- tetragonal intermetallic Zr2Al in I4/mcm, tetragonal, r2SCAN structure: PBEsol Sharvin conductance per unit area through the (001) plane 0.680 ×10¹⁵ S/m², Sharvin conductance per unit area through the (100) plane 0.528 ×10¹⁵ S/m², Sharvin conductance per unit area through the (110) plane 0.530 ×10¹⁵ S/m², Sharvin conductance per unit area through the (101) plane 0.679 ×10¹⁵ S/m², Sharvin conductance per unit area through the (111) plane 0.651 ×10¹⁵ S/m²
- HBr adsorbed on the fluorinated wurtzite ZnO(10-10) surface with a surface F density of 11.9 nm⁻², coverage 0.75 per nm², intact: r2SCAN+rVV10 (remark: the surface is metastable, as it has a lower form; at best metastable, as a reacted form is lower in r2SCAN+rVV10) shortest bond length between an Br atom of the adsorbate and an Zn atom of the surface 3.08 Å, minimum H-bond length, adsorbate Br-H···F (H···acceptor distance) 1.64 Å, largest adsorption-induced change in Br-H bond length 0.044 Å
- Y–Gd co-doped polar o-phase HfO2 (Pca2_1) with Y on 3.12% and Gd on 3.12% of cation sites, compensated by vacancies on 1.56% of O sites, stress-free, one quasi-random Hf30YGdO63 cell, uniform polarization reversal with the polar and spacer layers swapping roles: r2SCAN (remark: the same calculation in r2SCAN+rVV10 missed its lab check; another path to the same state is lower; real films switch at far lower fields) intrinsic Ec from the steepest slope of the path (forward) 13.5 MV/cm, homogeneous-switching coercive field from the path's steepest slope, backward 11.5 MV/cm
- the gas-phase dissociation MoCpBr → MoCp + Br: r2SCAN-D4//ωB97X-D3(BJ) (remark: not checked against measurements) bond dissociation energy D_0 4.67 eV
- amorphous In-Ga-Zn-O (In:Ga:Zn = 2:1:3), O atom (bonded to 2 Ga and 1 Zn at 1.82 to 1.98 Å), defect-free, quenched sample 2: HSE06 on r2SCAN geometries (remark: such values missed their lab check; a learned potential made the glass) ¹⁷O C_Q 4.59 MHz
- amorphous In-Ga-Zn-O (In:Ga:Zn = 4:1:1), In atom (bonded to 5 O; to 6 O without the defect; 2.31 Å from the defect) at an O vacancy (charge 0; the missing O was bonded to 3 In and 1 Zn; nearest metals Zn at 1.9 Å, In at 2.0 Å, In at 2.1 Å, In at 2.3 Å and In at 3.7 Å): r2SCAN (remark: not checked against measurements; a learned potential made the glass; it may ionize in a larger cell; with the core hole its sign may differ) initial-state indium 1s core-electron binding energy minus its mean value in the film without defects 0.52 eV, initial-state contribution to the In 1s binding energy shift, referenced to the same atom with no defect present 0.37 eV
- the gas-phase dissociative ionization e⁻ + GeClI → GeI + Cl⁺ + 2 e⁻: B2GP-PLYP-D3(BJ)//ωB97X-D3(BJ) (remark: not checked against measurements) reaction threshold energy from thermochemistry at 0 K 16.80 eV
- GaEt3 adsorbed on hydroxylated β-Ga2O3(010), with 5.8 terminal OH and 5.8 bridging OH per nm², coverage 0.73 per nm², intact: r2SCAN+rVV10 (remark: not checked against measurements) ΔE_ads (negative means binding) -1.33 eV
- clean (111) surface of copper, bis(tert-butylimido)bis(dimethylamido)molybdenum adsorbed, 1.48 nm² cell: optB88-vdW//r2SCAN+rVV10 (remark: not checked against measurements) non-dissociative adsorption energy (negative if bound) -1.43 eV
- (0001)-oriented wurtzite ZnO between shorted (111)-oriented palladium electrodes, 8 cation planes thick, fcc Pd strained to fit the film, abrupt single-domain model: LDA on r2SCAN+rVV10 geometries (remark: the same calculation in r2SCAN+rVV10 missed its lab check; sensitive to spin; a band edge is near the Fermi level in r2SCAN+rVV10, so carriers may spill into the film; includes any change in the interface's bonding) ΔΦB for electrons (P away from electrode − P toward electrode) -0.16 eV
- GaN:Sn (P6_3mc, N_Sn = 9.2×10²⁰ cm⁻³, substitutional on 2.08% of the Ga sublattice), periodic array of neutral dopants, at the undoped r2SCAN lattice, no spin-orbit coupling: r2SCAN (remark: the same calculation in HSE06 missed its lab check) calculated doping-induced band gap change between the host-like band edges -0.096 eV
- the reaction SiH3* → SiH2* + H* on Si-terminated C54-TiSi2(111): RPBE//rev-vdW-DF2 Ea from the adsorbed reactant 0.16 eV